Crystal; Space group; System; Theory; Remark; Result; experiment
silver aluminium telluride (AgAlTe2); #38; -; LAK; -; density of states N(E) averaged over approximately E_F ± 0.4 eV 0.140 states/eV per atom; -
RuPd3Ge2Si2; #99; -0.75% (001) biaxial strain; MS0; -; calculated bandgap energy 0.00 eV; -
Sc5AuAg4; #123; -; GGA-PBEsol; -; "density of states N(E) averaged over approximately E_F ± 0.2 eV 0.868 states/eV per atom; G_Hill 31.01 GPa; Hill Young's modulus E_H 83.95 GPa; elastic modulus C11 114.8 GPa; elastic modulus C12 87.51 GPa; elastic modulus C13 83.94 GPa"; -
Ti5Cu6Al; Immm; +1.6% biaxial strain in the (010) plane; r²SCAN; -; mean atomic volume 14.2 A^3/atom; -
NiGaF6; #148; alternating spin-up and spin-down (10-10) planes; HSE; -; magnetization M 0.00 μ_B/atom; -
FrRb2TaTe4; #121; ordered, space group I222; GGA-PBEsol; -; energy difference ΔE with respect to the I-42m ordered configuration 0.001 meV/atom; -
LaAlO; #129; -; GGA-PBEsol; -; mean atomic volume 21.9 A^3/atom; -
La2YIn3S6; #12; +0.75% (010) biaxial strain; WC; -; calculated direct band gap 1.545 eV; -
Cu3AsS3Se; #39; -; PET-OMat-S (machine-learned potential); -; "polycrystalline transverse sound velocity 2.456 km s⁻¹; elastic-constant Debye temperature T_D 304.7 K"; -
NbMo4Co; #216; -; LDA; not the ground state; "density of states N(E) averaged over approximately E_F ± 0.2 eV 1.607 states/eV per atom; spin polarization near the Fermi level -17.44 %; maximum site-projected spin moment 1.161 Bohr magnetons"; -
KAlSe2; #140; -; optPBE-vdW; -; "G_Hill 17.19 GPa; Hill Young's modulus E_H 42.34 GPa; elastic modulus C11 43.48 GPa; elastic modulus C12 14.91 GPa; elastic modulus C13 10.01 GPa"; -
C8H4N2; #14; pressure: 1.5 GPa; non-SCC DFTB+LJ (tight binding); doubtful; electron effective mass m* 7.46 m_e; -
sulphur (S); #14; (010) in-plane biaxial strain of +2%, no out-of-plane cell relaxation; revM06; -; calculated bandgap energy 5.02 eV; unstrained S (Fddd): band gap 2.6 eV (300 K)
CsRbH2Cl4; I422; -; mBJ; doubtful; hole effective mass (harmonic mean over directions) 2.646 m_e; -
Rb2CsRuF6; #225; -; GGA-PBEsol; doubtful: the average over energy may be far from the value at the Fermi level itself, and can even change the other way; density of states N(E) averaged over approximately E_F ± 0.2 eV 0.812 states/eV per atom; -
MgIr2Se6; #65; -; r2SCAN+rVV10; -; density of states N(E) averaged over approximately E_F ± 0.4 eV 0.795 states/eV per atom; -
HfNbSeTe3; Pm; -; HSE; -; calculated bandgap energy 0.00 eV; -
NbSi3C2Ge2; #115; -; GGA-PBEsol; -; calculated bandgap energy 0.00 eV; -
AgCu2PSe4; #111; cell parameters taken from AgCu2VSe4; optB88-vdW; -; calculated bandgap energy 0.00 eV; -
W7O6F30; #148; -; GGA-PBEsol; -; calculated bandgap energy 3.07 eV; -
MoCu; #51; cell parameters taken from MoIr; HSE; -; calculated bandgap energy 0.00 eV; -
OCl2; #141; pressure: 1 GPa; rev-vdW-DF2; -; electron effective mass m* 0.59 m_e; -
NpAl3; #221; +4.5% strain along the [110] axis, no transverse cell relaxation; HSE; "not the ground state; doubtful; without LO-TO splitting"; top zone-centre optical mode 272 1/cm; -
LaYIr2Zn; #59; pressure: 3 GPa; r²SCAN; -; "distance from Ir to its farthest first-shell neighbor 3.069 Å; dilatation ΔV/V -2.395 %"; -